Calculated properties

We ran scalar-relativistic MP2 on a pair of neutral Xe and La atoms in vacuum (lowest electronic state found, classical scattering by the repulsive part of the potential, by centre-of-mass energy) (remark: not checked against measurements; less sure, as one determinant describes the pair poorly) and found that its momentum-transfer cross section (at 100 eV) is 6.96 Å², its momentum-transfer cross section (at 300 eV) is 4.17 Å², its momentum-transfer cross section (at 1000 eV) is 2.20 Å² and its momentum-transfer cross section (at 3000 eV) is 1.15 Å².
We ran scalar-relativistic CCSD(T) on a pair of neutral K and Au atoms in vacuum (lowest electronic state found, classical scattering by the repulsive part of the potential, by centre-of-mass energy) (remark: not checked against measurements) and found that its momentum-transfer cross section (at 100 eV) is 4.43 Å², its momentum-transfer cross section (at 300 eV) is 2.76 Å² and its momentum-transfer cross section (at 1000 eV) is 1.52 Å².
When a pair of neutral Zr and Te atoms in vacuum (lowest electronic state found, classical scattering by the repulsive part of the potential, by centre-of-mass energy) is calculated with scalar-relativistic ωB97M-V (remark: not checked against measurements), the momentum-transfer cross section (at 100 eV) is 5.65 Å², the momentum-transfer cross section (at 300 eV) is 3.48 Å², the momentum-transfer cross section (at 1000 eV) is 1.89 Å² and the momentum-transfer cross section (at 3000 eV) is 1.02 Å².
We ran scalar-relativistic PBE0 on a pair of neutral N and Kr atoms in vacuum (lowest electronic state found, classical scattering by the repulsive part of the potential, by centre-of-mass energy) (remark: not checked against measurements) and found that its momentum-transfer cross section (at 100 eV) is 2.59 Å², its momentum-transfer cross section (at 300 eV) is 1.51 Å², its momentum-transfer cross section (at 1000 eV) is 0.688 Å² and its momentum-transfer cross section (at 3000 eV) is 0.300 Å².
When an isolated pair of neutral Cr and Lu atoms (lowest electronic state found, classical scattering by the repulsive part of the potential, by centre-of-mass energy) is calculated with scalar-relativistic CCSD(T) (remark: not checked against measurements; less sure, as one determinant describes the pair poorly), the momentum-transfer cross section (at 100 eV) is 3.86 Å², the momentum-transfer cross section (at 300 eV) is 2.51 Å², the momentum-transfer cross section (at 1000 eV) is 1.46 Å² and the momentum-transfer cross section (at 3000 eV) is 0.797 Å².
We ran scalar-relativistic Hartree-Fock on a pair of neutral Ar and I atoms in vacuum (lowest electronic state found, classical scattering by the repulsive part of the potential, by centre-of-mass energy) (remark: not checked against measurements) and found that its momentum-transfer cross section (at 100 eV) is 5.04 Å², its momentum-transfer cross section (at 300 eV) is 2.94 Å², its momentum-transfer cross section (at 1000 eV) is 1.44 Å² and its momentum-transfer cross section (at 3000 eV) is 0.697 Å².
When a pair of neutral Y and Hg atoms in vacuum (lowest electronic state found, classical scattering by the repulsive part of the potential, by centre-of-mass energy) is calculated with scalar-relativistic Hartree-Fock (remark: not checked against measurements), the momentum-transfer cross section (at 100 eV) is 5.48 Å², the momentum-transfer cross section (at 300 eV) is 3.49 Å², the momentum-transfer cross section (at 1000 eV) is 2.01 Å² and the momentum-transfer cross section (at 3000 eV) is 1.11 Å².
We ran scalar-relativistic ωB97M-V on a pair of neutral Cd and In atoms in vacuum (lowest electronic state found, classical scattering by the repulsive part of the potential, by centre-of-mass energy) (remark: not checked against measurements) and found that its momentum-transfer cross section (at 100 eV) is 5.46 Å², its momentum-transfer cross section (at 300 eV) is 3.54 Å², its momentum-transfer cross section (at 1000 eV) is 1.97 Å² and its momentum-transfer cross section (at 3000 eV) is 1.08 Å².
When an isolated pair of neutral Na and Bi atoms (lowest electronic state found, classical scattering by the repulsive part of the potential, by centre-of-mass energy) is calculated with scalar-relativistic Hartree-Fock (remark: not checked against measurements), the momentum-transfer cross section (at 100 eV) is 4.06 Å², the momentum-transfer cross section (at 300 eV) is 2.45 Å², the momentum-transfer cross section (at 1000 eV) is 1.24 Å² and the momentum-transfer cross section (at 3000 eV) is 0.613 Å².
We ran scalar-relativistic CCSD(T) on a pair of neutral Sc and As atoms in vacuum (lowest electronic state found, classical scattering by the repulsive part of the potential, by centre-of-mass energy) (remark: not checked against measurements; less sure, as one determinant describes the pair poorly) and found that its momentum-transfer cross section (at 100 eV) is 3.89 Å², its momentum-transfer cross section (at 300 eV) is 2.31 Å², its momentum-transfer cross section (at 1000 eV) is 1.14 Å² and its momentum-transfer cross section (at 3000 eV) is 0.568 Å².
We ran scalar-relativistic Hartree-Fock on a pair of neutral Ar and Cr atoms in vacuum (lowest electronic state found, classical scattering by the repulsive part of the potential, by centre-of-mass energy) (remark: not checked against measurements) and found that its momentum-transfer cross section (at 100 eV) is 3.45 Å², its momentum-transfer cross section (at 300 eV) is 1.93 Å², its momentum-transfer cross section (at 1000 eV) is 0.948 Å² and its momentum-transfer cross section (at 3000 eV) is 0.436 Å².
When a pair of neutral O and As atoms in vacuum (lowest electronic state found, classical scattering by the repulsive part of the potential, by centre-of-mass energy) is calculated with scalar-relativistic r²SCAN (remark: not checked against measurements), the momentum-transfer cross section (at 100 eV) is 2.46 Å², the momentum-transfer cross section (at 300 eV) is 1.46 Å², the momentum-transfer cross section (at 1000 eV) is 0.679 Å² and the momentum-transfer cross section (at 3000 eV) is 0.304 Å².